r2SCAN meta-GGA run on Sr2Zn3Ga4Sn (P-4m2) finished: Re εr at 633 nm wavelength = 4.3, ε2 at 633 nm = 24
r2SCAN+rVV10 run on Na3I2Cl (Immm) finished: shortest Na–Cl distance = 2.86 Å, shortest Na–I distance = 3.09 Å